First-principles data

When tetragonal CsBiFe$_2$O$_5$ in P4/mmm, #123 is calculated with r²SCAN+rVV10, the theoretical energy band gap is 1.51 eV.

We ran DFT-HSE06 on BiCu2BS4 in I-42m and found that its theoretical energy band gap is 0.43 eV.

When monoclinic KAgPdBr$_6$ in P2$_1$, #4 is calculated with DFT-HSE06, the theoretical energy band gap is 1.54 eV.

We ran DFT-r2SCAN on tetragonal LaAgOS in P4/nmm, #129 and found that its theoretical energy band gap is 1.77 eV.